Simulation summary

Calculations on an O atom (bonded to 3 Ga; 2.87 Å from the defect) at interstitial H (charge +1; as a hydroxyl; nearest metals Zn at 2.2 Å, Zn at 2.4 Å, In at 2.5 Å, Ga at 2.7 Å and Ga at 2.8 Å) in amorphous InGaZnO4 with LAK on r²SCAN geometries (remark: such values missed their lab check; a learned potential made the glass) yield a quadrupole coupling C_Q of ¹⁷O of 2.92 MHz.
Calculations on an O atom (bonded to 4 Zn; to 3 Zn without the defect; 2.79 Å from the defect) at an O vacancy holding two H (charge 0; as two H on metals; the missing O was bonded to 2 Ga and 1 Zn; nearest metals Ga at 1.7 Å, Zn at 1.9 Å, Ga at 2.9 Å, Zn at 3.4 Å and Zn at 3.6 Å) in amorphous gallium-zinc oxide (1:5 Ga:Zn) with r2SCAN (remark: such values missed their lab check; a learned potential made the glass; includes a lasting rearrangement of the glass) yield a quadrupole coupling C_Q of ¹⁷O of 2.80 MHz and a field-gradient asymmetry η of 0.79.
With HSE06 on r²SCAN geometries, we obtain for an O atom (bonded to 3 Ga; 3.95 Å from the defect) at interstitial H (charge -1; as a hydroxyl; nearest metals Zn at 2.4 Å, In at 2.5 Å, In at 2.5 Å, In at 2.6 Å and In at 2.9 Å) in amorphous In-Ga-Zn oxide (In:Ga:Zn = 2:3:1) (remark: such values missed their lab check; a learned potential made the glass; metals trap two of the electrons, and in HSE06 such forms are almost never as stable as charge +1; includes a lasting rearrangement of the glass) a quadrupole coupling C_Q of ¹⁷O of 6.64 MHz.
With r2SCAN, we obtain for an O atom (bonded to 1 In and 3 Zn; 3.08 Å from the defect) at interstitial H (charge -1; as a hydroxyl; nearest metals Zn at 2.5 Å, Zn at 2.5 Å, Zn at 2.7 Å, In at 2.9 Å and Zn at 3.1 Å) in amorphous indium-zinc oxide (1:2 In:Zn) (remark: such values missed their lab check; a learned potential made the glass; it may ionize in a larger cell; metals trap two of the electrons, and in HSE06 such forms are almost never as stable as charge +1; includes a lasting rearrangement of the glass) a quadrupole coupling C_Q of ¹⁷O of 2.94 MHz and a field-gradient asymmetry η of 0.25.
With HSE06 on r²SCAN geometries, we obtain for an O atom (bonded to 3 In and 1 Zn; 3.89 Å from the defect) at interstitial H (charge +1; as a hydroxyl; nearest metals Zn at 2.5 Å, Zn at 2.5 Å, In at 2.6 Å, Zn at 2.7 Å and In at 2.7 Å) in amorphous In-Ga-Zn oxide (In:Ga:Zn = 1:1:4) (remark: such values missed their lab check; a learned potential made the glass; includes a lasting rearrangement of the glass) a quadrupole coupling C_Q of ¹⁷O of -2.47 MHz.
With LAK on r²SCAN geometries, we obtain for an O atom (bonded to 2 In and 1 Ga at 1.83 to 2.16 Å) in amorphous In-Ga oxide (In:Ga = 1:1) (defect-free, quenched sample 2) (remark: such values missed their lab check; a learned potential made the glass) a quadrupole coupling C_Q of ¹⁷O of -2.51 MHz.
Calculations on an O atom (neighbours In at 2.12 Å (which has 6 O), In at 2.13 Å (6 O), In at 2.14 Å (4 O); 2.59 Å from the defect) at interstitial H (charge -1; as H on metal; nearest metals In at 1.8 Å, Ga at 1.9 Å, In at 2.8 Å, In at 3.0 Å and In at 3.2 Å) in amorphous InGaZnO_x (In/Ga/Zn molar ratio 3/1/1) with HSE06 on r²SCAN geometries (remark: such values missed their lab check; a learned potential made the glass; usually not the lowest form at this charge) yield a quadrupole coupling C_Q of ¹⁷O of 4.90 MHz and a field-gradient asymmetry η of 0.33.
Calculations on an O atom (bonded to 3 In and 1 Zn; 2.87 Å from the defect) at an O vacancy holding two H (charge +2; as one H on metal and a hydroxyl; the missing O was bonded to 1 In and 2 Zn; nearest metals Zn at 1.9 Å, In at 2.2 Å, Zn at 2.4 Å, In at 3.1 Å and Zn at 3.6 Å) in amorphous InGaZnO_x (In/Ga/Zn molar ratio 2/1/3) with LAK on r²SCAN geometries (remark: such values missed their lab check; a learned potential made the glass) yield a quadrupole coupling C_Q of ¹⁷O of 3.62 MHz.
Calculations on an O atom (bonded to 2 In and 2 Zn at 2.02 to 2.20 Å) (the higher in coupling of 2 such) in amorphous indium-zinc oxide (1:1 In:Zn) (defect-free, melt-quenched sample 1) with LAK on r²SCAN geometries (remark: such values missed their lab check; a learned potential made the glass) yield a quadrupole coupling C_Q of ¹⁷O of -2.16 MHz.
Calculations on an O atom (bonded to 4 In; 3.47 Å from the defect) at an O vacancy (charge 0; the missing O was bonded to 3 In and 1 Ga; nearest metals Ga at 1.6 Å, In at 1.9 Å, In at 2.4 Å, In at 2.5 Å and In at 3.7 Å) in amorphous indium-gallium oxide (3:1 In:Ga) with LAK on r²SCAN geometries (remark: such values missed their lab check; a learned potential made the glass) yield a quadrupole coupling C_Q of ¹⁷O of -1.35 MHz.
Calculations on an O atom (bonded to 1 Ga and 2 Zn at 1.83 to 1.97 Å) in amorphous gallium-zinc oxide (1:2 Ga:Zn) (defect-free, melt-quenched sample 1) with LAK on r²SCAN geometries (remark: such values missed their lab check; a learned potential made the glass) yield a quadrupole coupling C_Q of ¹⁷O of 3.55 MHz.
Calculations on an O atom (bonded to 1 In, 1 Ga and 1 Zn at 1.82 to 2.15 Å) in amorphous In-Ga-Zn oxide (In:Ga:Zn = 4:2:3) (defect-free, quenched sample 6) with r2SCAN (remark: such values missed their lab check; a learned potential made the glass) yield a quadrupole coupling C_Q of ¹⁷O of 5.26 MHz and a field-gradient asymmetry η of 0.53.
With r2SCAN, we obtain for an O atom (bonded to 3 In at 2.06 to 2.18 Å) (the lower in coupling of 2 such) in amorphous InGaZnO_x (In/Ga/Zn molar ratio 10/1/1) (defect-free, melt-quenched sample 1) (remark: such values missed their lab check; a learned potential made the glass) a quadrupole coupling C_Q of ¹⁷O of -3.98 MHz and a field-gradient asymmetry η of 0.85.
With r2SCAN, we obtain for an O atom (bonded to 3 Ga; 3.48 Å from the defect) at interstitial H (charge -1; as a hydroxyl; nearest metals In at 2.6 Å, In at 2.7 Å, Ga at 2.9 Å, Ga at 3.0 Å and Ga at 3.2 Å) in amorphous indium-gallium oxide (1:2 In:Ga) (remark: such values missed their lab check; a learned potential made the glass; metals trap two of the electrons, and in HSE06 such forms are almost never as stable as charge +1; includes a lasting rearrangement of the glass) a quadrupole coupling C_Q of ¹⁷O of 5.84 MHz and a field-gradient asymmetry η of 0.70.
With HSE06 on r²SCAN geometries, we obtain for an O atom (neighbours Ga at 1.88 Å (which has 4 O), In at 2.11 Å (5 O), In at 2.25 Å (6 O); 3.24 Å from the defect) at an O vacancy holding one H (charge -1; as H on metal; the missing O was bonded to 2 In and 2 Zn; nearest metals Zn at 2.0 Å, Zn at 2.1 Å, In at 2.1 Å, In at 2.3 Å and In at 3.7 Å) in amorphous InGaZnO_x (In/Ga/Zn molar ratio 5/1/6) (remark: such values missed their lab check; a learned potential made the glass; metals trap two of the electrons, and in HSE06 such forms are almost never as stable as charge +1; includes a lasting rearrangement of the glass) a quadrupole coupling C_Q of ¹⁷O of 2.59 MHz and a field-gradient asymmetry η of 0.70.
Calculations on an O atom (bonded to 3 In and 1 Zn at 1.92 to 2.23 Å) in amorphous indium-zinc oxide (2:1 In:Zn) (defect-free, melt-quenched sample 2) with r²SCAN with semicore states (remark: such values missed their lab check; a learned potential made the glass) yield a quadrupole coupling C_Q of ¹⁷O of -1.94 MHz.